Computed values

formula & space group & case & theory & remark & result \\
\hline
gas-phase transition structure for the formation of Si(NH$_2$)$_3$(OSiCl$_2$(CH$_2$CH$_2$CH$_3$)) and HCl from SiCl$_3$(CH$_2$CH$_2$CH$_3$) and Si(OH)(NH$_2$)$_3$ & - & singlet path; second reactant: a molecular model of a silanol on nitride; surface modeled: silicon nitride & ωB97X-D3(BJ) & - & H-Cl distance (forming bond) 1.80 Å; H-Cl Mayer bond order (forming bond) 0.31 \\
hydrogen loss from adsorbed COH (COH* → CO* + H*) on the Ni/Si-terminated NiSi(010) slab with bulk axes b < a < c & - & - & rev-vdW-DF2 & not checked against measurements & reaction energy (each species adsorbed separately) -0.73 eV \\
gaseous CI2 & - & - & r²SCAN-D4//PBE0-D3(BJ) & the program warned about an electronic state & energy of the triplet relative to the singlet 19.6 kJ/mol \\
bare monoclinic ZrO$_2$($\bar{1}$11) substrate & - & ordered monolayer of the thiol C4H10S (R-SH → RS* + H*, R = butyl, H* on a surface anion), 4.51 molecules per nm², 2 per cell & optB88-vdW on rev-vdW-DF2 geometries & not checked against measurements; protons moved, so the layer isn't quite the equation's product & reaction energy per molecule (from the uncoated surface and the gas, negative if favourable) -1.50 eV \\
free-standing slab model of the anatase (I41/amd) TiO$_2$ (101) surface containing 4 cation layers & - & 2×1 cell, with 2 × (O added as a peroxide) on each face per 39 Å² cell & one-shot HSE06 on r²SCAN+rVV10 orbitals and geometries & not checked against measurements & surface energy (mean of both faces, relative to the crystal and free O2 at 0 K) 1.38 J/m²; energy change from the bare film (per O added as a peroxide, taking up O2, negative if favorable) 0.973 eV; change in ionisation energy from the bare film (from the bulk band edge, mean of both faces) -0.07 eV \\
SiHI adsorbed on the Mo(321) surface & - & - & rev-vdW-DF2 & this method missed its lab check; some starts fell apart, so it may be short-lived & formation energy (against SiH4(g), HI(g) and H2(g)) -2.51 eV \\
amorphous indium gallium zinc oxide with an atomic ratio of In:Ga:Zn = 4:2:3 & - & O atom (neighbours Zn at 1.89 Å (which has 4 O), Zn at 2.02 Å (4 O), In at 2.04 Å (5 O), Zn at 2.14 Å (4 O)), defect-free, quenched sample 4, 1 eV broadening, energy scale calibrated to ZnO's measured peak & r²SCAN with half a core hole & such values missed their lab check; a learned potential made the glass & onset of the O K-edge absorption (where the cross-section reaches 0.25 Mb) 531.51 eV; centroid of the O K-edge absorption (over 528 to 548 eV) 538.94 eV; peak energy of the O K-edge absorption (1st of 3 peaks) 535.4 eV; peak energy of the O K-edge absorption (2nd of 3 peaks) 538.9 eV; peak energy of the O K-edge absorption (3rd of 3 peaks) 543.5 eV \\
intermediate 2 of the aqueous SiF$_3$-OSiH$_3$ + H$_3$PO$_4$ reaction (Si-O bond breaking, cluster model of SiO$_2$) & - & 3 further explicit waters, etchant at 1 mol/L, associative path; at this point: adduct & ωB97M-V/SMD//B3LYP-D4 & - & Si-O Wiberg bond order (bond to the leaving group) 0.55; intrinsic atomic orbital charge on the central Si 1.95 e; intrinsic atomic orbital charge on the leaving O -1.00 e \\
gaseous SnCl(NMe2) & - & name: chloro(dimethylamido)tin & ωB97M-V//ωB97X-D3(BJ) & - & Sn 5p share of the extra electron's orbital in the relaxed anion 92 %; Cl 3p share of the extra electron's orbital in the relaxed anion 5 %; root-mean-square radius of the extra electron's orbital in the relaxed anion 2.1 Å \\
MoSi$_2$ (molybdenum disilicide) & I4/mmm & Co substituting for Mo (CoMo) & RPBE & not checked against measurements; it's magnetic in only some functionals & formation energy relative to that of Co's most stable site (extreme Mo-rich limit, where a native defect costs no energy) 3.20 eV; formation energy relative to that of Co's most stable site (extreme Si-rich limit, where a native defect costs no energy) 0.00 eV; formation energy relative to that of Co's most stable site (chemical potentials midway between their two extremes) 0.00 eV \\
an adlayer of AlCl on Al-terminated RuAl(100) & - & 1.07 nm² cell & rev-vdW-DF2 & not checked against measurements; at best metastable in rev-vdW-DF2 & mean adsorption energy per adsorbate (negative if bound) (11.2 per nm²) -1.48 eV \\
gas-phase oxidative addition IrCp(CO) + Si2H6 → Ir(SiH3)2Cp(CO) & - & - & PW6B95-D3(BJ) on a saddle from the learned potential OrbMol-v2 & not checked against measurements; DFT didn't confirm this saddle; strong spin-orbit coupling is left out & transition-state electronic energy relative to the separated reactants (triplet path) -23.1 kJ/mol \\
Si(100)-(2×1) with the dangling bond of every dimer atom saturated by one F & - & N atom (bonded to 2 H and N, and to Si of the surface) of intact adsorbed N2H4, coverage 0.85 per nm² & HSE06 ΔSCF on r²SCAN+rVV10 geometries & - & core-level N 1s binding energy (from the vacuum level of the adsorbate-free surface, calibrated to one measured line) 407.31 eV \\
SiH3 adsorbed on Ru(0001) precovered with 11.8 O per nm² & - & 1.02 nm² cell & RPBE//rev-vdW-DF2 & the same calculation in rev-vdW-DF2 missed its lab check on clean surfaces & formation energy (against SiH4(g) and H2(g)) -0.11 eV; change in adsorption energy from the clean surface (positive if weaker) 1.85 eV \\
a free-standing (100) film of 8 cation layers cut from monoclinic (P21/c) Hf0.5Zr0.5O2 & - & Hf and Zr in alternate planes, bare & HSE06 on r²SCAN+rVV10 geometries & not checked against measurements & surface energy (mean of both faces) 1.71 J/m²; energy relative to the bulk monoclinic (P21/c) phase 366.9 meV per cation; magnitude of the difference between its faces' vacuum levels 0.00 eV \\
HF adsorbed on the Ir(211) surface & - & - & rev-vdW-DF2 & this method missed its lab check on binding energies & harmonic free energy of adsorption at 10 Pa (200 °C) 0.67 eV; harmonic free energy of adsorption at 10 Pa (300 °C) 0.86 eV; harmonic free energy of adsorption at 10 Pa (400 °C) 1.04 eV \\
ordinary bond between two As atoms in the near-interface region of Al$_2$O$_3$ on (001)-oriented, As-terminated In$_{0.5}$Ga$_{0.5}$As & - & 1.2 Å into the In0.5Ga0.5As from interface 1, the upper As-terminated (001) face of In0.5Ga0.5As against Al2O3, total charge 0, reaction: among the atoms of As-As + HF, a step that breaks As-As, Al-O and F-H and forms As-As, As-H, Al-F and Al-F & HSE06 & one path at one site in one model; an end point may not be fully relaxed; not checked against measurements & reaction energy (final less initial state) -1.49 eV \\
dangling bond of N3≡Si• type near the Si$_3$N$_4$ interface with both polar faces of GaN & - & 5.1 Å into the amorphous Si3N4 from interface 2, the N face, (000-1), of GaN against Si3N4, total charge 0, reaction: Si• + HF → Si-F + H & LC-ωPBE & one path at one site in one model; a higher saddle may be missing; more than one step, with one saddle converged; not checked against measurements & reverse barrier 0.82 eV \\
Al_Ga point defect close to the interface of amorphous Al$_2$O$_3$ on amorphous InGa$_3$Zn$_2$O$_8$ & - & 0.3 Å into the amorphous InGa3Zn2O8 from interface 1, at a site bonded to 4 O & r2SCAN & one site in one model; shallow levels aren't counted & stable charge across the gap of amorphous InGa3Zn2O8 0.00 e \\
gas-phase dissociation RhCp(NCMe) → Rh(NCMe) + Cp & - & NCMe: acetonitrile & r²SCAN-D4//ωB97X-D3(BJ) & not checked against measurements & bond dissociation energy at 0 K 3.14 eV \\
acac ligand loss from Al(C$_2$H$_5$)(acac)* to give Al(C$_2$H$_5$)* and acac* on Al$_3$Sc(111) with Al/Sc termination & - & acac: acetylacetonate & harmonic transition-state theory on rev-vdW-DF2 & this method missed its lab check on barriers; the saddle has no imaginary mode on a rigid slab & log10 of the forward rate constant in s⁻¹ (200 °C) 7.7; log10 of the forward rate constant in s⁻¹ (300 °C) 8.7; log10 of the forward rate constant in s⁻¹ (400 °C) 9.4; log10 of the backward rate constant in s⁻¹ (300 °C, per site at unit coverages) 8.3 \\
a-Al$_2$O$_3$/a-SiO$_2$ stack & - & O atom (bonded to 3 Al at 1.75 to 1.81 Å; 1.8 Å into the amorphous Al2O3 from the interface) in a stack & HSE06 & one small model of the interface & intrinsic-atomic-orbital (IAO) charge of O (ground state) -0.91 e \\
reactant complex of the gas-phase abstraction Ru(cymene)(chd) + H → Ru(cyclo[CH2CHCHCHCHCH])(cymene) + H2 & - & doublet; chd: 1,3-cyclohexadiene, cymene: p-cymene & ωB97X-D3(BJ) & - & C-H distance (bond that the reaction breaks) 1.10 Å; C-H Mayer bond order (bond that the reaction breaks) 0.94; H-H distance (bond that the reaction forms) 2.59 Å; H-H Mayer bond order (bond that the reaction forms) 0.00 \\
WSi$_2$ (tungsten disilicide) & I4/mmm & C11b structure, in shear on (013) along [100], other stresses relaxed & r2SCAN & - & true shear stress (at 19% shear strain) 30.3 GPa; true shear stress (at 21% shear strain) 29.6 GPa; true shear stress (at 24.5% shear strain) 22.9 GPa \\